{"compound": "GaInRb2As2O", "space_group": "Cm", "system": "at 2 GPa", "method": "HSE06", "a-axis lattice constant [Å]": 12.51, "unit-cell parameter b [Å]": 4.121, "cell parameter along the c axis [Å]": 7.883, "density [g/cm3]": 4.976, "mean nearest-neighbour (NN) spacing [Å]": 2.428, "shortest Rb nearest-neighbour distance [Å]": 3.027}
{"compound": "SrGa2P2", "space_group": "P63/mmc", "method": "r2SCAN0", "computed energy band gap [eV]": 1.39}
{"compound": "GaInCuAgSe4", "space_group": "I-4", "system": "+1% biaxial strain in the (100) plane", "method": "r2SCAN", "average volume per atom [A^3/atom]": 24.9}
{"compound": "Co4NbTa", "space_group": "P63mc", "system": "spins ferromagnetic", "method": "PBEsol", "ΔE_f [eV atom⁻¹]": -0.23}
{"compound": "USn", "space_group": "P63/mmc", "method": "MACE-MPA-0 (machine-learned potential)", "lowest zone-center optical phonon frequency (negative if imaginary) [1/cm]": 92.54}
{"compound": "Mg4Sb2N", "space_group": "I4/mmm", "system": "on the lattice of Mg4Bi2N", "method": "PET-OMat-S (machine-learned potential)", "G_VRH [GPa]": 24.39, "VRH-averaged elastic modulus E [GPa]": 62.76, "second-order elastic constant C11 [GPa]": 68.55, "second-order elastic constant C12 [GPa]": 41.23, "second-order elastic constant C13 [GPa]": 36.35, "second-order elastic constant C33 [GPa]": 76.20}
{"compound": "SnCdCu2Se3Te", "space_group": "Amm2", "method": "PBEsol", "ΔE_f [eV atom⁻¹]": -0.28}
{"compound": "Pt8Co2Mn", "space_group": "C2/m", "system": "-1% biaxial strain in the (100) plane", "method": "PBEsol", "magnetic moment per atom [μB/atom]": 0.84}